Computed values

compound & symmetry & functional & surface energy per unit area [J m-2] \\
\hline
(10$\bar{1}$0)-oriented GeTe$_2$ surface & P6$_3$mc & r2SCAN+rVV10 & 0.20 \\